DFT results

a-SiO2 slab with 4.1 surface OH per nm², reaction O-[C4H12NSi]* + CoCp2 → O-Co(C5H5)* + [C4H12NSi]C5H5 (CoCp2 = bis(cyclopentadienyl)cobalt) at a full inhibitor layer of bis(dimethylamino)dimethylsilane (bound by SiMe2(NMe2)2 + H* → SiC4H12N* + C2H7N; 2.1 per nm²), 1.45 nm² slab cell, gas phase at 10 Pa / transition-state theory on optB88-vdW//r²SCAN+rVV10 (remark: not checked against measurements; from a constrained structure, not a true saddle; its electronic state is in doubt; one patch of a glass that a learned potential made; the final products' energy is unknown; the slab has a lower form; with estimated vibrations) / common logarithm of the net per-site reaction rate in s⁻¹ at 150 °C, competition from other reactions ignored: -42.8 / common logarithm of the net per-site reaction rate in s⁻¹ at 250 °C, competition from other reactions ignored: -34.8 / common logarithm of the net per-site reaction rate in s⁻¹ at 350 °C, competition from other reactions ignored: -29.3